Simulation summary

PBEsol gives brookite TiO2(010) surface (9.2 Å thick) a valence band maximum below the vacuum level of 7.92 eV. Experimentally, TiO2 (anatase, I41/amd) has an ionisation energy of 7.3 eV (valence band maximum relative to vacuum).